a-SiCaOxNy (Si:Ca = 60:40, O:N = 59:41)
functional: r2SCAN+rVV10
remark: a learned potential made the glass
mass density (ρ): 2.892 g cm⁻³
E-modulus: 110.315 GPa
average coordination number of the cations: 4.837
bond length (mean): 2.062 Å
energy of formation: -2.368 eV per atom

amorphous Ti80Pb20 oxide
functional: r2SCAN+rVV10
remark: a learned potential made the glass
constant-volume specific heat (harmonic approximation, 500 K): 0.573 J/g·K
constant-volume specific heat (harmonic approximation, 600 K): 0.592 J/g·K

a-In0.18Ge0.27Se0.55
functional: r2SCAN+rVV10
remark: a learned potential made the glass
mass density (ρ): 5.083 g cm⁻³
E-modulus: 28.852 GPa
mean number of nearest neighbours: 3.203
bond length (mean): 2.586 Å
energy of formation: -0.325 eV per atom

a-Ge0.24Si0.36Te0.4
functional: r2SCAN+rVV10
remark: a learned potential made the glass
electronic dielectric constant: 14.2
static dielectric constant (electronic + ionic): 17.6

a-Bi0.59Nb0.41O1.91
functional: r2SCAN+rVV10
remark: a learned potential made the glass
Cahill–Pohl κ_min at 300 K: 0.61 W/m·K
κ_min (Cahill-Pohl, high-T limit): 0.64 W/m·K
longitudinal speed of sound: 3.38 km/s
shear-wave velocity VS: 1.86 km/s

amorphous Zn50Ge26Si24 oxide
functional: r2SCAN+rVV10
remark: a learned potential made the glass
mass density (ρ): 4.38 g cm⁻³

a-Hf0.33La0.26Al0.24Y0.17O1.665
functional: r2SCAN+rVV10
remark: a learned potential made the glass; this method failed its lab check; its conductivities tend to be low
κAF(300 K): 0.790 W/m·K
thermal diffusivity at 300 K: 0.339 mm²/s

a-In0.47Zn0.27Zr0.16Ga0.1O1.445
functional: r2SCAN+rVV10
remark: a learned potential made the glass; this method failed its lab check; its conductivities tend to be low
Allen-Feldman thermal conductivity at 100 K: 0.460 W/m·K
Allen-Feldman thermal conductivity at 150 K: 0.608 W/m·K
Allen-Feldman thermal conductivity at 200 K: 0.710 W/m·K
Allen-Feldman thermal conductivity at 250 K: 0.779 W/m·K
Allen-Feldman thermal conductivity at 400 K: 0.884 W/m·K
Allen-Feldman thermal conductivity at 500 K: 0.915 W/m·K

a-Si0.64Sc0.27Y0.09O1.82
functional: DFT (r2SCAN)
remark: a learned potential made the glass
theoretical band gap including tail states: 4.498 eV

a-Al0.7Ta0.24Ti0.06O1.77
functional: r2SCAN+rVV10
remark: a learned potential made the glass; this method failed its lab check; its conductivities tend to be low
Allen-Feldman thermal conductivity at 100 K: 0.407 W/m·K
Allen-Feldman thermal conductivity at 150 K: 0.629 W/m·K
Allen-Feldman thermal conductivity at 200 K: 0.802 W/m·K
Allen-Feldman thermal conductivity at 250 K: 0.933 W/m·K
Allen-Feldman thermal conductivity at 400 K: 1.16 W/m·K
Allen-Feldman thermal conductivity at 500 K: 1.23 W/m·K

a-Ge0.11As0.19Se0.7
functional: r2SCAN+rVV10
remark: a learned potential made the glass
average Z*(As): 1.66 e
average Z*(Ge): 2.43 e
average Z*(Se): -0.83 e

a-Zr–O (33.3 at.% Zr and 66.7 at.% O), Pd_Zr center
functional: hybrid DFT (HSE06)
remark: this method missed its lab check; a learned potential made the glass
trap level σ over sites (vertical transition -4 → -3, energies from Ev): 0.58 eV

amorphous Ge44Si13S30Te13
functional: r2SCAN+rVV10
remark: a learned potential made the glass; this method failed its lab check; its conductivities tend to be low
Allen-Feldman thermal conductivity at 100 K: 0.187 W/m·K
Allen-Feldman thermal conductivity at 150 K: 0.206 W/m·K
Allen-Feldman thermal conductivity at 200 K: 0.214 W/m·K
Allen-Feldman thermal conductivity at 250 K: 0.219 W/m·K
Allen-Feldman thermal conductivity at 400 K: 0.224 W/m·K
Allen-Feldman thermal conductivity at 500 K: 0.226 W/m·K

a-Al0.44Nb0.29Hf0.27O1.925
functional: r2SCAN+rVV10
remark: a learned potential made the glass; this method failed its lab check; its conductivities tend to be low
κAF(300 K): 0.880 W/m·K
thermal diffusivity at 300 K: 0.364 mm²/s

a-Si0.72Al0.23Ge0.05O1.885
functional: DFT (r2SCAN)
remark: a learned potential made the glass
total dielectric constant (electronic + ionic): 4.652

a-Ag0.13P0.09Te0.73Se0.05
functional: r2SCAN+rVV10
remark: a learned potential made the glass
mass density (ρ): 5.99 g cm⁻³

a-Si0.56Al0.38Ca0.06O1.75
functional: r2SCAN+rVV10
remark: a learned potential made the glass; this method failed its lab check; its conductivities tend to be low
Allen-Feldman thermal conductivity at 600 K: 1.11 W/m·K

a-Al0.51Hf0.26Y0.23O1.63
functional: r2SCAN+rVV10
remark: a learned potential made the glass; this method failed its lab check; its conductivities tend to be low
Allen-Feldman thermal conductivity at 600 K: 1.07 W/m·K

a-B-Si-C-H (30 at.% Si, 21 at.% C and 7 at.% H, balance B, mass density 2.500 g cm⁻³)
functional: r2SCAN+rVV10
remark: a learned potential made the glass; this method failed its lab check; its conductivities tend to be low
Allen-Feldman thermal conductivity at 100 K: 0.441 W/m·K
Allen-Feldman thermal conductivity at 150 K: 0.685 W/m·K
Allen-Feldman thermal conductivity at 200 K: 0.861 W/m·K
Allen-Feldman thermal conductivity at 250 K: 0.983 W/m·K
Allen-Feldman thermal conductivity at 400 K: 1.18 W/m·K
Allen-Feldman thermal conductivity at 500 K: 1.23 W/m·K

a-Si0.37Ta0.33Hf0.3O2.165
functional: r2SCAN+rVV10
remark: a learned potential made the glass
mass density (ρ): 5.935 g cm⁻³
E-modulus: 84.100 GPa
average coordination number of the cations: 5.000
bond length (mean): 1.893 Å
energy of formation: -3.161 eV per atom

a-Si0.42Al0.34Mg0.24O1.59
functional: r2SCAN+rVV10
remark: a learned potential made the glass; this method failed its lab check; its conductivities tend to be low
κAF(300 K): 1.09 W/m·K
thermal diffusivity at 300 K: 0.501 mm²/s

a-AlSiZrHfOxNy (Al:Si:Zr:Hf = 50:24:14:12, O:N = 91:9)
functional: r2SCAN+rVV10
remark: a learned potential made the glass; this method failed its lab check; its conductivities tend to be low
Allen-Feldman thermal conductivity at 600 K: 1.14 W/m·K

a-AlMgOxNy (Al:Mg = 68:32, O:N = 83:17)
functional: r2SCAN+rVV10
remark: a learned potential made the glass
Cahill–Pohl κ_min at 300 K: 1.4 W/m·K
κ_min (Cahill-Pohl, high-T limit): 1.8 W/m·K
longitudinal speed of sound: 7.90 km/s
shear-wave velocity VS: 4.38 km/s

amorphous Zn68W20Ge12 oxide
functional: r2SCAN+rVV10
remark: a learned potential made the glass
Cahill–Pohl κ_min at 300 K: 0.80 W/m·K
κ_min (Cahill-Pohl, high-T limit): 0.87 W/m·K
longitudinal speed of sound: 4.22 km/s
shear-wave velocity VS: 2.16 km/s